At the harmonic transition-state theory on rev-vdW-DF2 level, H$_{2}$O(ads) → OH(ads) + H(ads) on the Pt(111) surface (remark: this method missed its lab check on barriers) shows a log10(k$_{1}$/s⁻¹), forward step, T = 200 °C of 3.5, a log10(k$_{1}$/s⁻¹), forward step, T = 300 °C of 4.9, a log10(k$_{1}$/s⁻¹), forward step, T = 400 °C of 5.8, a log10 k$_{b}$ (s⁻¹ per site, unit coverages) at 300 °C of 10.5 and a log₁₀ of the surface reaction probability per collision from the gas phase at 300 °C of -6.6.